At the PBEsol (partly with r²SCAN force constants) + T-matrix and Boltzmann transport level, C-site Ca (Ca_C) in 3C-silicon carbide in F4̄3m, no. 216 (q = +3, S = 1/2, Ca relaxed off-site, no electron-phonon scattering) (remark: the same calculation in r2SCAN missed its lab check on dopants that give free carriers; the defect's scattering is probably a little low; leaves out scattering by the defect's spin or reorientation; may not be converged in the phonon mesh; from a small supercell, whose images affect the defect strongly) shows a 300 K lattice thermal conductivity at a defect density of 1E17 cm-3 of 480 W/m-K, a phonon heat conductivity for 1 × 10¹⁸ defects per cubic centimetre at 300 K of 456 W/m-K, a lattice thermal conductivity at 300 K for a defect concentration of 1 × 10¹⁹ cm⁻³ of 340 W/m-K and a κL at 300 K with 1 × 10²⁰ defects/cm³ of 159 W/m-K.
At the PBEsol (partly with r²SCAN force constants) + T-matrix and Boltzmann transport level, In-site B (B_In) in bixbyite indium(III) oxide in Ia3̄, no. 206 (B displaced from the C2 In site (B_i–V_In-like), q = 0, 1×10²⁰ defects/cm³) (remark: the same calculation in r2SCAN missed its lab check) shows a lattice thermal conductivity κL at 300 K for a boundary mean free path of 20 nm of 2.88 W/m-K, a lattice thermal conductivity κL at 300 K for a boundary mean free path of 100 nm of 4.25 W/m-K and a lattice thermal conductivity κL at 300 K for a boundary mean free path of 1000 nm of 6.70 W/m-K.
According to HSE06 (partly with r²SCAN force constants) + T-matrix and Boltzmann transport, Al-site Ti (Ti_Al) in 2H-aluminum nitride (charge state +1, free-carrier scattering neglected, defect concentration 1 × 10²⁰ cm⁻³, directionally averaged) (remark: the same calculation in r2SCAN missed its lab check on dopants that give free carriers) has a κ_lat at 300 K with the defects modeled as pure mass disorder of 256 W/m-K.
At the HSE06 (partly with r²SCAN force constants) + T-matrix and Boltzmann transport level, Ga-site Na (Na_Ga) in indium gallium zinc oxide in R3m, no. 160 (modeled as ordered, 1 x 10^20 defects per cm^3 of charge -2, ignoring phonon scattering by free carriers, mean over all directions) (remark: the same calculation in r2SCAN missed its lab check on dopants that give free carriers; the defect's scattering is probably a little low; the real, disordered material conducts heat much less well) shows a lattice thermal conductivity κL at 300 K for a boundary mean free path of 20 nm of 5.25 W/m-K, a lattice thermal conductivity κL at 300 K for a boundary mean free path of 100 nm of 9.13 W/m-K and a lattice thermal conductivity κL at 300 K for a boundary mean free path of 1000 nm of 15.3 W/m-K.
At the r²SCAN + T-matrix and Boltzmann transport level, O-site As (As_O) in alpha-aluminum oxide (q = +5, As relaxed off-site to a vacancy–interstitial-like geometry, no electron–phonon scattering, defect density 1e20 cm⁻³) (remark: this method missed its lab check on dopants that give free carriers; the defect's scattering is probably a little low) shows a κL (⊥ c, 300 K) of 21.5 W/m-K and a c-axis lattice thermal conductivity κL at 300 K of 21.8 W/m-K.
At the HSE06 (partly with r²SCAN force constants) + T-matrix and Boltzmann transport level, Ga-site Fe (Fe_Ga) in beta-gallium(III) oxide (octahedral Ga site, charge +2, 3 unpaired electrons, no free-carrier scattering, 1e20 defects/cm³, axes b < c < a) (remark: the same calculation in r2SCAN missed its lab check on dopants that give free carriers; the defect's scattering is probably a little low; leaves out scattering by the defect's spin or reorientation; the change in the bonds probably reaches beyond the atoms calculated) shows an a-axis phonon thermal conductivity at 300 K of 11.2 W/m-K, a κL along b at 300 K of 17.3 W/m-K and a lattice thermal conductivity κL along c* at 300 K of 14.8 W/m-K.
According to r²SCAN + T-matrix and Boltzmann transport, a substitutional H atom (H_C) in cubic diamond (carbon) (uncharged, unpaired electrons: 1, H shifted off its ideal site) (remark: this method missed its lab check; leaves out scattering by the defect's spin or reorientation; rough, as it's largely extrapolated to long waves) has a 300 K lattice thermal conductivity at a defect density of 1E21 cm-3 of 243 W/m-K.
According to PBEsol (partly with r²SCAN force constants) + T-matrix and Boltzmann transport, Ga-site La (La_Ga) in hexagonal gallium(III) nitride (uncharged defects, mean over crystal directions) (remark: the same calculation in r2SCAN missed its lab check; from a small supercell, whose images affect the defect strongly) has a 300 K lattice thermal conductivity at a defect density of 1E17 cm-3 of 223 W/m-K, a phonon heat conductivity for 1 × 10¹⁸ defects per cubic centimetre at 300 K of 213 W/m-K, a lattice thermal conductivity at 300 K for a defect concentration of 1 × 10¹⁹ cm⁻³ of 172 W/m-K, a κL at 300 K with 1 × 10²⁰ defects/cm³ of 87.5 W/m-K and a 300 K lattice thermal conductivity at a defect density of 1E21 cm-3 of 27.0 W/m-K.
According to r²SCAN + T-matrix and Boltzmann transport, In-site Ti (Ti_In) in ZB indium(III) phosphide (charge state +1, free-carrier scattering neglected, defect concentration 1 × 10²⁰ cm⁻³) (remark: this method missed its lab check on dopants that give free carriers) has a κ_lat at 300 K with the defects modeled as pure mass disorder of 39.6 W/m-K.